Calculated properties

Sc6Pd6CuAl16 [#225]
functional: r2SCAN
remark: the magnetic order is undecided
largest atomic moment: 0.25 μB
magnetisation: 0.07 T
size of the spin polarisation at Fermi level: 12 %
lead of parallel spins over the best other order: 2 meV per magnetic atom